Calculated properties

Al2MoO6 [P-31m]
functional: vdW-DF-C09
calculated direct gap Eg,dir: 2.087 eV

InN [F-43m], -4.5% equibiaxial strain in (001)
functional: HSEsol
calculated direct gap Eg,dir: 0.300 eV
measured: unstrained InN (zincblende, F-43m): band gap 0.61 eV (direct)

ordered ZnS0.5Se0.5 [P3m1]
functional: PBE
calculated direct gap Eg,dir: 1.343 eV

AlB2P2As [Imm2], -2% [010] uniaxial strain
functional: PBEsol
calculated direct gap Eg,dir: 0.309 eV